{"compound": "amorphous InGaZnO4", "system": "Zn atom (bonded to 5 O; 2.34 Å from the defect) at interstitial H (charge -1; as a hydroxyl; nearest metals Zn at 2.3 Å, Ga at 2.5 Å, Zn at 2.8 Å, Ga at 2.9 Å and Ga at 3.2 Å)", "method": "LAK on r²SCAN geometries", "remark": "such values missed their lab check; a learned potential made the glass; it may ionize in a larger cell; metals trap two of the electrons, and in HSE06 such forms are almost never as stable as charge +1; includes a lasting rearrangement of the glass", "⁶⁷Zn quadrupole coupling constant (C_Q) [MHz]": -21.8}
{"compound": "amorphous In-Zn mixed oxide with a molar In-to-Zn ratio of 1:3", "system": "Zn atom (bonded to 4 O; 3.43 Å from the defect) at an O vacancy holding one H (charge -1; as H on metal; the missing O was bonded to 4 Zn; nearest metals Zn at 1.3 Å, Zn at 1.7 Å, Zn at 1.7 Å, Zn at 2.8 Å and In at 3.3 Å)", "method": "HSE06 on r²SCAN geometries", "remark": "such values missed their lab check; a learned potential made the glass; it may ionize in a larger cell; metals trap two of the electrons, and in HSE06 such forms are almost never as stable as charge +1; includes a lasting rearrangement of the glass", "⁶⁷Zn quadrupole coupling constant (C_Q) [MHz]": 26.9}